| formula | space group | system | method | remark | result | experiment |
|---|---|---|---|---|---|---|
| Na2LiSbO4 | P-6m2 | (11-20) facet, 3.6 Å thin film | PBEsol | - | electron affinity (EA) 4.12 eV | - |
| AlN | F-43m | (110) surface, 9.3 Å film | PBE | doubtful: it includes the strain energy of another functional's geometry | specific surface energy 2.29 J/m^2 | - |
| CaF2-type cobalt disilicide | - | (111) facet, 15.3 Å thin film | LDA | - | calculated electronic band gap 0.00 eV | - |
| TiVO4 | I-4m2 | (100) facet, 3.7 Å thin film | PBEsol | - | net spin moment 0.10 μ_B/atom | - |
| Zr2Ag | I4/mmm | (001) facet, 6.0 Å thin film | PBE | - | density of electronic states g(E) within roughly 0.2 eV on either side of the Fermi level 1.701 states/eV per atom | - |
| CdHg2ZnS4 | Cm | (010) facet, 10.3 Å thin film | PBE+D4 | - | IP 5.81 eV | - |
| PdF2-type magnesium fluoride | - | substitutional Cu on the Mg site (Cu_Mg), 25% Cu substitution | r2SCAN | - | calculated maximum gap around the Fermi energy 4.037 eV; calculated energy gap between occupied and unoccupied states 1.129 eV | undoped MgF2 (P42/mnm): band gap = 12.0 eV |
| AuCuSn2 | P3m1 | substitutional Ag on the Cu site (Ag_Cu) (site 3 of 3), site fraction 1/9 | AM05 | doubtful: it includes the strain energy of another functional's geometry | substitution energy 0.20 eV | - |
| MgSnO2 | P2_1/m | (010) facet, 5.3 Å thin film | HSE06@PBE | - | calculated electronic band gap 2.35 eV | - |
| Ta3TiC4 | P4/mmm | - | RPBE | - | density of electronic states g(E) within roughly 0.4 eV on either side of the Fermi level 0.299 states/eV per atom | - |
| Li3Ag | Fm-3m | (110) facet, 6.8 Å thin film | AM05 | - | specific surface energy 0.74 J/m^2 | - |
| Mg2Zn2Cd2SSe5 | P3m1 | - | PBEsol | - | reciprocal of the direction-averaged inverse hole effective mass 0.345 m0 | - |
| lithium gallium selenide (LiGaSe2) | R3m | (11-20) facet, 8.1 Å thin film | PBEsol | - | electron affinity (EA) 4.48 eV | - |
| KIn2Ga2 | I4/mmm | (100) facet, 4.6 Å thin film | PBE | doubtful: it includes the strain energy of another functional's geometry | specific surface energy 0.40 J/m^2 | - |
| ordered Ge0.75Si0.25 | R3m | substitutional In on the Ge site (In_Ge) (next to 4 Ge), site fraction 1/21 | PBEsol | - | substitution energy 0.80 eV | - |
| ordered Sn0.5Ge0.5 | P-3m1 | neutral vacant Ge site (Va_Ge) (next to 1 Ge and 3 Sn), Ge-rich environment, 32 atoms per supercell | PBEsol | - | E_f 1.49 eV | - |